Calculated properties

an O vacancy with added S near the interface of amorphous HfO2 on amorphous In2O3, 2.0 Å into the amorphous HfO2 from interface 1 by DFT (r2SCAN) (remark: one site in one model; includes a wider rearrangement of the stack; the same calculation in HSE06 missed its lab check) -> (+6/+2) charge transition level above the VBM of amorphous In₂O₃ 1.10 eV